DFT results

HSE06 gives Ge₅S₂SeTe₂(010) (#8) (7.9 Å slab) an electron affinity of 4.21 eV.
LDA gives a neutral indium-site vacancy (site 4 of 4) in In₆P₂As₃Sb (#25) (periodic cell with 24 atoms) a computed gap between filled and empty levels of 0.000 eV.
EAM (force field) gives Ag₃Al₅ (#123) a shear modulus (Hill average) of 28.24 GPa, a Young's modulus (Hill average) of 76.56 GPa, an elastic constant C11 of 127.8 GPa, an elastic constant C12 of 58.53 GPa, an elastic constant C13 of 75.87 GPa and an elastic constant C33 of 119.4 GPa.
PET-OMat-S (machine-learned potential) gives a neutral selenium-site vacancy (site 3 of 5) in Sn₃GeS₃Se₅ (#156) (48-atom simulation cell, with respect to the elemental phases) (remark: doubtful: it includes the strain energy of another functional's geometry) a formation energy of 1.03 eV.
r2SCAN predicts that Au₃Cu₂(110) (#139) (6.0 Å slab) has a work function of 4.99 eV.
CHGNet 0.3.0 (machine-learned potential) predicts that ZnW₈N₉ (#160) (large pair separation) (remark: doubtful: the cell, or its vacuum, may be too small for this result) has an interaction energy of the pair (negative for attraction) of 0.190 eV.
PBEsol+DMFT gives C substituting for B in LaCoBN (P4/nmm) (1 in 8) a largest lasting moment of a d shell in the paramagnet of 0.056 μB and a largest instantaneous moment of a d shell of 1.406 μB.
PBEsol gives ScVO₃(101̄1) (#148) (8.5 Å slab) a surface energy of 1.77 J/m².
PET-OMat-S (machine-learned potential) predicts that Be substituting for Cd in zinc-blende CdS (F-43m) (1 in 16) has a substitution energy of -0.37 eV.
optPBE-vdW predicts that Mg₄Zr₃TiO₁₂ (#2) has an electron effective mass of 1.29 electron masses.
r2SCAN predicts that a neutral iridium-site vacancy in BaPtIrGe₂ (#119) (25-atom simulation cell, with respect to the elemental phases) (remark: doubtful: it includes the strain energy of another functional's geometry) has a formation energy of 0.87 eV.
PBEsol gives the (10-10) surface of YCuZn (P-62m) (6.1 Å film) a work function of 3.08 eV.
mBEEF predicts that the (11-20) surface of Cs2PbF6 (P-3m1) (12.8 Å film) has a computed band gap of 4.20 eV.
r2SCAN predicts that a substitutional gold impurity at the platinum site in Ba₂PtZn₂ (#12) (substitution level 1/6) has a lattice constant a of 12.11 Å, a lattice constant b of 4.411 Å, a lattice constant c of 12.29 Å, a mean distance from the doped site to its 3 nearest neighbours of 2.675 Å and a change in volume per atom of 0.557 %.
LDA gives UAsS(100) (#129) (5.7 Å slab) (remark: doubtful: it includes the strain energy of another functional's geometry) a surface energy of 1.50 J/m².
PBEsol gives SrMn₂F₆ (#162) an elastic constant C44 of 33.23 GPa, a largest spin moment on one atom of 4.351 μB, a Poisson's ratio (Hill average) of 0.350, a longitudinal speed of sound in a polycrystal of 4.989 km/s, a transverse speed of sound in a polycrystal of 2.393 km/s and an elastic Debye temperature of 324.6 K.
HSE06 predicts that a substitutional lead impurity at the tin site in CaSnS₂ (#129) (substitution level 1/8) has a lattice constant a of 4.082 Å, a lattice constant c of 11.64 Å, a mean distance from the doped site to its 6 nearest neighbours of 2.953 Å and a change in volume per atom of 0.551 %.
r2SCAN gives the (001) surface of Ti4MnSe8 (F-43m) (10.4 Å film) (remark: doubtful) a work function of 5.12 eV.
HSE12s gives Ca4MgIn3 (R-3m) a density of states within about 0.4 eV of the Fermi level of 0.409 states/eV per atom.
r2SCAN gives the (101) surface of Ti3Mo2Al (P4/mmm) (12.1 Å film) a computed band gap of 0.00 eV.
SevenNet-0 (machine-learned potential) gives Fe3GaAl (R-3m) an elastic constant C44 of 32.09 GPa and a Poisson's ratio (Hill average) of 0.338.
r2SCAN predicts that a neutral platinum-site vacancy (4-fold site) in La₂MnPt₃As₄ (#115) (30-atom simulation cell, with respect to the elemental phases) (remark: not the ground state; doubtful: it includes the strain energy of another functional's geometry) has a formation energy of 1.13 eV.
HISS+SOC predicts that HfTa₃Si₂ (#42) has a density of states within about 0.2 eV of the Fermi level of 0.397 states/eV per atom.
DD-r2SCANH predicts that CdI₃ (#5) has a computed widest gap near the Fermi level of 3.596 eV and a computed gap between filled and empty levels of 3.596 eV.
PBEsol gives B₄PAs₂Sb(010) (#8) (5.1 Å slab) (remark: doubtful) a work function of 5.51 eV.
r2SCAN gives SnGe11 (Pm) a density of states within about 0.4 eV of the Fermi level of 0.041 states/eV per atom.
PBEsol predicts that a substitutional magnesium impurity at the silver site in Au₆Ag₂Zn₃ (#12) (substitution level 1/6) has a density of states within about 0.4 eV of the Fermi level of 0.260 states/eV per atom.
PBEsol predicts that Ta₄Au (#69) has a lowest optical phonon at the zone centre (negative if imaginary) of 30.49 cm⁻¹.
r2SCAN predicts that a substitutional nitrogen impurity at the sulfur site in a sheet of HfSn₂S₂Se₄ (substitution level 1/6) has a lattice constant a of 3.669 Å, a lattice constant b of 19.81 Å, a height between the outermost atoms of 3.298 Å, a mean distance from the doped site to its 3 nearest neighbours of 2.103 Å and a change in area per atom of -1.744 %.
r2SCAN+SOC predicts that Ti substituting for Mo in MgMo2Si2 (P4/mbm) (1 in 12) has a density of states within about 0.4 eV of the Fermi level of 0.235 states/eV per atom.
N12 gives Y₃PBi₂(101̄0) (#164) (14.6 Å slab) (remark: doubtful: it includes the strain energy of another functional's geometry) a surface energy of 1.15 J/m².
rev-vdW-DF2 gives Cu₃NiAl₆ (#38) a density of states within about 0.4 eV of the Fermi level of 0.381 states/eV per atom.